HSE06 predicts that an Au substitutional on Si in 3C-silicon carbide in F$\bar{4}$3m (3C polytype, charge -1, spin 1, about C3v symmetry, nucleus: Au with 4 C at 2.11 to 2.14 Å, part of the defect and with the most spin) (remark: transition-metal guests' couplings missed their lab check; the ground state is unsure; the orbital term is left out, and may be large) has a smallest-magnitude principal value of the ¹⁹⁷Au hyperfine tensor of -56.3 MHz, an intermediate-magnitude principal value of the ¹⁹⁷Au hyperfine tensor of -56.3 MHz, a largest-magnitude principal value of the ¹⁹⁷Au hyperfine tensor of -89.0 MHz and a core contribution to the ¹⁹⁷Au Fermi-contact term (A$_{1c}$) of -19.6 MHz.